Computed values

one-shot HSE06 on r2SCAN+rVV10 orbitals and geometries gives a substrate-free ZrO2 film 6 cation layers thick, cut parallel to the (110) plane of the tetragonal P42/nmc crystal (Miller indices referred to a 3.6 × 3.6 × 5.2 Å cell, NH substituted for O, 2 per 26 Å² surface cell on each side) (remark: not checked against measurements; it may have no barrier to the lower form; sensitive to the arrangement of H; only metastable; the k-mesh can miss a band edge) an electron affinity from the bulk CBM, averaged over both surfaces of 1.12 eV.

r2SCAN+rVV10 gives a free-standing (011) film of 6 cation layers cut from monoclinic (P21/c) Hf0.5Zr0.5O2 (Hf and Zr in alternate planes, bare) (remark: not checked against measurements; the k-mesh can miss a band edge) an electron affinity from the bulk CBM, averaged over both surfaces of 2.04 eV.